trigonal AgCu2 (space group P-3m1, No. 164), (10-10)-oriented surface, 7.0 Å slab; DFT (LDA); WF: 4.9 eV
rhombohedral AgBiS2 (space group R-3m, No. 166), (11-20)-oriented surface, 4.0 Å slab; DFT (LDA); conduction band minimum below the vacuum level: 3.7 eV
In2GaSb3 (space group Imm2), (010) surface, 13.5 Å film; HSE03; conduction band minimum below the vacuum level: 3.9 eV
rhombohedral ordered Hg0.5Zn0.5Se (space group R3m, No. 160), (11-20)-oriented surface, 10.4 Å slab; DFT (PBEsol); ionization potential: 5.5 eV
L11 PtCu (space group R-3m, No. 166); DFT (PBE); length of lattice vector a: 2.735 angstrom; cell length c: 12.97 angstrom; mass per unit volume: 15.34 g/cm³; ⟨d_NN⟩: 2.677 angstrom; minimum interatomic distance: 2.677 angstrom [lab value: a = 2.7, c = 12.9 Å (L1_1 (rhombohedral, ordered)); PtCu (hongshiite, R-3m): density 15.75 g/cm³]
rhombohedral MgSiN2 (space group R-3m, No. 166), (10-10)-oriented surface, 6.5 Å slab; DFT (PBE); WF: 4.6 eV
hexagonal AgIn (space group P-6m2, No. 187); PET-OMat-S (machine-learned potential); mean atomic volume: 21 Å^3/atom
orthorhombic Pb4Sn2Se4TeS (space group Amm2, No. 38); DFT (PBE) (remark: doubtful: it includes the strain energy of another functional's geometry); ΔH_mix relative to Pb2SnSe2Te (I4mm) and Pb2SnSe2S (I4mm): 8.979 meV per atom